## RuTa, (010) slab, approximately 10 Å thick, with Ni on the outermost Ru sites
HSE12s results
electronic DOS in a window of about ±0.2 eV centered on the Fermi energy: 0.990 states/eV per atom

## (11-20)-oriented AsPSb2Zr4 surface (P-3m1), thickness t = 3.8 Å
HSE06 results
electronic DOS in a window of about ±0.2 eV centered on the Fermi energy: 0.381 states/eV per atom

## (100)-oriented Ag2CaGa surface (Pnma), thickness t = 3.9 Å
MS-B86bl results
remark: doubtful
electronic DOS in a window of about ±0.2 eV centered on the Fermi energy: 0.497 states/eV per atom

## (010)-oriented NiYZn3 surface (P21/m), thickness t = 4.0 Å
LDA results
electronic DOS in a window of about ±0.2 eV centered on the Fermi energy: 0.584 states/eV per atom